First-principles data

| Formula | Case | Method | Remark | Surface energy [J/m2] |
|---|---|---|---|---|
| inverse trirutile WV2O6 (100) surface | 7.0 Å thick | HSE12s | doubtful: it includes the strain energy of another functional's geometry | 1.44 |